Co (P6<sub>3</sub>/mmc), (0001) cleavage through a layer of interstitial H, 9.56 H per nm² or 1 per 2 primitive cells of the plane, neutral cell, cut between atomic planes 1.98 Å apart
functional: RPBE on rescaled PBEsol geometries
change in the relaxed work of separation per H atom (its segregation energy from the crystal to the new surface, negative if it embrittles): -0.61 eV
relative change in the relaxed work of separation (from the pure crystal's): -23.6 %

Ru (P6<sub>3</sub>/mmc), (0001) cleavage through a layer of interstitial H, 15.79 H per nm² or 1 per primitive cell of the plane, neutral cell, cut between atomic planes 2.13 Å apart
functional: PBEsol on rescaled r2SCAN geometries
change in the relaxed work of separation per H atom (its segregation energy from the crystal to the new surface, negative if it embrittles): -0.84 eV
relative change in the relaxed work of separation (from the pure crystal's): -35.8 %

Al2O3 (R-3c), cleavage through a sheet of interstitial H in the (01-12) plane, corundum-type structure, 8.2 H per nm² or 2 per primitive cell of the plane, neutral cell, cut between atomic planes 1.35 Å apart, with O outermost on both sides
functional: PBEsol on rescaled r2SCAN geometries
remark: not checked against measurements; may depend on the slab's thickness
change in the relaxed work of separation per H atom (its segregation energy from the crystal to the new surface, negative if it embrittles): -1.51 eV
relative change in the relaxed work of separation (from the pure crystal's): -53.5 %
relaxed work of separation (both faces together): 1.71 J/m²

As1 Ga1 (F-43m), (110) cleavage through a layer of interstitial H, 8.8 H per nm² or 2 per primitive cell of the plane, neutral cell, cut between atomic planes 2.00 Å apart, with Ga and As outermost on both sides
functional: PBEsol on rescaled r2SCAN geometries
remark: not checked against measurements; the guests' form in the crystal is probably only metastable
change in the relaxed work of separation per H atom (its segregation energy from the crystal to the new surface, negative if it embrittles): -0.54 eV
relative change in the relaxed work of separation (from the pure crystal's): -55.3 %
relaxed work of separation (both faces together): 0.617 J/m²

Cu (Fm-3m), (111) cleavage through a layer of interstitial H, 36.17 H per nm² or 2 per primitive cell of the plane, neutral cell, cut between atomic planes 2.06 Å apart
functional: r²SCAN
remark: the guests by themselves already part the crystal
change in the relaxed work of separation per H atom (its segregation energy from the crystal to the new surface, negative if it embrittles): -0.53 eV
relative change in the relaxed work of separation (from the pure crystal's): -97.3 %

Mo (Im-3m), (110) cleavage through a layer of interstitial H, 3.56 H per nm² or 1 per 4 primitive cells of the plane, neutral cell, cut between atomic planes 2.23 Å apart
functional: r2SCAN+rVV10 on r2SCAN geometries
change in the relaxed work of separation per H atom (its segregation energy from the crystal to the new surface, negative if it embrittles): -1.40 eV
relative change in the relaxed work of separation (from the pure crystal's): -11.9 %

Si (Fd-3m), cleavage through a sheet of interstitial H in the (111) plane, 7.8 H per nm² or 1 per primitive cell of the plane, neutral cell, cut between atomic planes 2.36 Å apart
functional: HSE06 on r2SCAN geometries
remark: not checked against measurements; the guests' form in the crystal is probably only metastable
change in the relaxed work of separation per H atom (its segregation energy from the crystal to the new surface, negative if it embrittles): -2.61 eV
relative change in the relaxed work of separation (from the pure crystal's): -101.9 %
relaxed work of separation (both faces together): -0.062 J/m²

Al (Fm-3m), (111) cleavage through a layer of interstitial H, 7.26 H per nm² or 1 per 2 primitive cells of the plane, neutral cell, cut between atomic planes 2.30 Å apart
functional: PBEsol on rescaled r2SCAN geometries
change in the relaxed work of separation per H atom (its segregation energy from the crystal to the new surface, negative if it embrittles): -0.51 eV
relative change in the relaxed work of separation (from the pure crystal's): -29.9 %